DFT results

When an In atom (bonded to 6 O; 2.63 Å from the defect) at interstitial H (charge +1; as a hydroxyl; nearest metals Zn at 2.6 Å, Zn at 2.6 Å, In at 2.6 Å, Zn at 2.8 Å and Zn at 2.8 Å) in amorphous In-Ga-Zn oxide (In:Ga:Zn = 5:1:6) is calculated with DFT-r2SCAN (remark: such values missed their lab check, which had only other elements; a learned potential made the glass; includes a lasting rearrangement of the glass), the ¹¹⁵In C_Q is 94 MHz and the asymmetry parameter η of the electric field gradient tensor is 0.37.
When an In atom (bonded to 6 O at 2.05 to 2.41 Å) in low-density amorphous InGaZnO₄ (5.24 g/cm³) (defect-free, quenched sample 3) is calculated with r2SCAN with semicore states (remark: such values missed their lab check, which had only other elements; a learned potential made the glass), the ¹¹⁵In C_Q is 255 MHz.
When an In atom (bonded to 6 O; 3.59 Å from the defect) at an O vacancy holding one H (charge +1; as H on metal; the missing O was bonded to 2 In and 1 Ga; nearest metals Ga at 2.0 Å, In at 2.4 Å, In at 2.7 Å, In at 3.1 Å and In at 3.3 Å) in amorphous In-Ga-Zn-O (In:Ga:Zn = 10:1:1) is calculated with DFT-r2SCAN (remark: such values missed their lab check, which had only other elements; a learned potential made the glass), the ¹¹⁵In C_Q is -198 MHz and the asymmetry parameter η of the electric field gradient tensor is 0.72.
When an In atom (bonded to 5 O; 2.81 Å from the defect) at interstitial H (charge -1; as a hydroxyl; nearest metals Zn at 2.3 Å, Ga at 2.4 Å, Zn at 2.7 Å, In at 2.8 Å and Ga at 2.8 Å) in amorphous In-Ga-Zn-O (In:Ga:Zn = 3:1:2) is calculated with LAK on r2SCAN geometries (remark: such values missed their lab check, which had only other elements; a learned potential made the glass; it may ionize in a larger cell; metals trap two of the electrons, and in HSE06 such forms are almost never as stable as charge +1; includes a lasting rearrangement of the glass), the ¹¹⁵In C_Q is -163 MHz.
We ran DFT-r2SCAN on an In atom (bonded to 6 O; 3.75 Å from the defect) at an O vacancy holding one H (charge -1; as H on metal; the missing O was bonded to 4 In; nearest metals In at 1.9 Å, In at 2.2 Å, In at 2.3 Å, In at 2.7 Å and Zn at 2.9 Å) in amorphous In-Zn oxide (In:Zn = 1:2) (remark: such values missed their lab check, which had only other elements; a learned potential made the glass; it may ionize in a larger cell; metals trap two of the electrons, and in HSE06 such forms are almost never as stable as charge +1) and found that its ¹¹⁵In C_Q is -90 MHz and its asymmetry parameter η of the electric field gradient tensor is 0.23.
When an In atom (bonded to 5 O; to 6 O without the defect; 2.32 Å from the defect) at an O vacancy (charge +2; the missing O was bonded to 3 In and 1 Ga; nearest metals In at 2.2 Å, Ga at 2.3 Å, In at 2.3 Å, In at 2.8 Å and Ga at 3.1 Å) in amorphous In-Ga mixed oxide with a molar In-to-Ga ratio of 3:1 is calculated with HSE06 on r2SCAN geometries (remark: such values missed their lab check, which had only other elements; a learned potential made the glass; the sign means little, as η is near 1), the ¹¹⁵In C_Q is 364 MHz.
When an In atom (bonded to 5 O at 2.03 to 2.47 Å) in amorphous In-Ga-Zn-O (In:Ga:Zn = 2:1:1) (defect-free, quenched sample 1) is calculated with r2SCAN with semicore states (remark: such values missed their lab check, which had only other elements; a learned potential made the glass), the ¹¹⁵In C_Q is -343 MHz.
When an In atom (bonded to 6 O at 2.11 to 2.31 Å) (the 2nd highest in coupling of 3 such) in am-In₂O₃ (defect-free, quenched sample 3) is calculated with LAK on r2SCAN geometries (remark: such values missed their lab check, which had only other elements; a learned potential made the glass; the sign means little, as η is near 1), the ¹¹⁵In C_Q is 193 MHz.
We ran LAK on r2SCAN geometries on an In atom (bonded to 6 O; 3.54 Å from the defect) at an O vacancy (charge 0; the missing O was bonded to 2 In, 1 Ga and 1 Zn; nearest metals Ga at 1.6 Å, In at 1.7 Å, Zn at 2.1 Å, In at 2.5 Å and In at 3.5 Å) in amorphous In-Ga-Zn-O (In:Ga:Zn = 2:3:1) (remark: such values missed their lab check, which had only other elements; a learned potential made the glass) and found that its ¹¹⁵In C_Q is 75 MHz.
When an In atom (with a share of the trapped electrons; neighbours O at 2.09, 2.19, 2.29 and 2.38 Å; nearest metal In at 2.87 Å; 1.55 Å from the defect) at an O vacancy (charge 0; the missing O was bonded to 2 In and 1 Ga; nearest metals In at 1.6 Å, In at 1.8 Å, Ga at 2.2 Å, Ga at 3.6 Å and Ga at 3.7 Å) in amorphous In-Ga oxide (In:Ga = 1:1) is calculated with LAK on r2SCAN geometries (remark: such values missed their lab check, which had only other elements; a learned potential made the glass), the ¹¹⁵In C_Q is -279 MHz and the asymmetry parameter η of the electric field gradient tensor is 0.42.
We ran HSE06 on r2SCAN geometries on an In atom (bonded to 6 O; 3.64 Å from the defect) at an O vacancy (charge 0; the missing O was bonded to 2 In and 1 Ga; nearest metals Ga at 1.6 Å, In at 1.9 Å, In at 2.4 Å, Ga at 3.0 Å and Ga at 3.4 Å) in amorphous In-Ga mixed oxide with a molar In-to-Ga ratio of 1:2 (remark: such values missed their lab check, which had only other elements; a learned potential made the glass) and found that its ¹¹⁵In C_Q is 146 MHz.
We ran r2SCAN with semicore states on an In atom (bonded to 5 O at 2.08 to 2.26 Å) in amorphous In-Ga-Zn oxide (In:Ga:Zn = 1:3:2) (defect-free, quenched sample 1) (remark: such values missed their lab check, which had only other elements; a learned potential made the glass) and found that its ¹¹⁵In C_Q is -306 MHz.